Task: estimate the r2SCAN result for the (10-10) surface of Cs5RbCl6 (P-3m1) (12.6 Å film).
Answer: conduction band minimum below the vacuum level 1.61 eV

Task: estimate the PBEsol result for the (110) facet of Al2 N3 Y1 (#36) (d_slab = 10.0 Å).
Answer: conduction band minimum below the vacuum level 1.73 eV

Q: What does SCAN give for the (11-20) surface of Sn2GeSeTe2 (P3m1) (8.7 Å film)?
A: The conduction band minimum below the vacuum level is 4.05 eV.

Task: estimate the PBE result for a sheet of Hf3 S1 Se5 (#8) (number of layers: 1).
Answer: conduction band minimum below the vacuum level 5.02 eV